Within r2SCAN, SnHfS2Se2 (#5) is found to have a mean atomic volume of 31.1 Å^3/atom.
P substituting for O (site 4 of 4) in Y2TaNbO8 (C2) (1 in 16) was studied in PBEsol, where its substitution energy equals 7.46 eV.
Within MACE-MPA-0+D3(BJ) (machine-learned potential), ordered In0.5Ga0.5Se (#164) is found to have a Voigt–Reuss–Hill shear modulus of 18.38 GPa, an E_VRH of 46.69 GPa, an elastic stiffness constant C11 of 77.08 GPa, an elastic stiffness constant C12 of 27.33 GPa, an elastic stiffness constant C13 of 12.61 GPa and an elastic stiffness constant C33 of 54.12 GPa.
Within PET-OMat-S (machine-learned potential), Ga4In8PNSb10 (#156) is found to have a heat of formation of -0.03 eV atom⁻¹.
Within PBE, ordered Ge0.5Sn0.5O2(010) surface (#65) (10.0-Å-thick slab) is found to have a valence band maximum below the vacuum level of 7.17 eV.
Within LDA, a sheet of PbI2 (#64) (4 layers thick) is found to have an electron affinity (EA) of 4.24 eV.
Within PBE+D3(BJ), SnBaNaKO4 (#2) is found to have a ΔE_mix vs. C2/m K2BaSnO4 and C2/m Na2BaSnO4 of 16.80 meV atom⁻¹.
Si2CGe(11-20) surface (#156) (8.7-Å-thick slab) was studied in RPBE, where its electron affinity (EA) equals 4.23 eV.
Within PBE, V_{Y}⁰ in Al2YLaO6 (#155) (40-atom simulation cell) is found to have a total spin moment ms of the cell of 2.998 μ_B and a largest single-site spin moment (m_max) of 0.267 μ_B.
Within LDA, a sheet of MoSTe (#160) (5 layers thick) is found to have a computed band-gap energy of 0.00 eV.
Within PBEsol, the (111) surface of Mg2Si (Fm-3m) (18.3 Å film) is found to have a valence band maximum below the vacuum level of 3.31 eV.
ordered Ge0.5Si0.5O2(110) surface (#20) (15.0-Å-thick slab) was studied in SevenNet-0+D3(BJ) (machine-learned potential), where its surface energy equals 1.17 J/m².
Ga2Al6Te3Se5 (#6) was studied in r²SCAN+D3(BJ), where its mass per unit volume equals 4.125 g/cc, its average nearest-neighbor distance ⟨dNN⟩ equals 2.498 angstrom, its unit cell dimension a equals 6.702 angstrom, its unit-cell parameter b equals 3.876 angstrom, its conventional unit cell angle β equals 90.00 degrees and its average bond length from Al to its 4 closest atoms equals 2.534 angstrom.
RuNiAl2 (P4/mmm) was studied in r2SCAN, where its lowest zone-center optical phonon frequency (negative if imaginary) equals 169.6 1/cm.
P_{O} (site 3 of 4) in orthorhombic TaLaO4 (substitution level 1/16) was studied in MACE-MPA-0 (machine-learned potential), where its substitution energy equals 7.00 eV.
Within r²SCAN+rVV10, a sheet of MoVO5 (#85) (1 ML) is found to have an electron affinity (EA) of 5.50 eV.